Within LDA, a neutral missing Nb atom in monoclinic Nb2PdS6 (C2/m, monoclinic) (27-atom supercell) is found to have a density of states N(E) averaged over approximately EF ± 0.4 eV of 0.271 states/eV per atom.